Simulation summary

| formula | symmetry | theory | remark | hole eff. mass (directional harmonic avg.) [m₀] |
|---|---|---|---|---|
| Li4Sr4As3P | Pm | BEEF-vdW | - | 0.334 |
| copper zinc scandium oxide CuZnScO3 | P3m1 | r2SCAN+D3(BJ) | doubtful | 6.331 |
| AgH4WNO4 | I-4 | r2SCAN+D3(BJ) | doubtful | 5.800 |
| C22H32Se4 | P-1 | r2SCAN+D3(BJ)-ATM | - | 1.649 |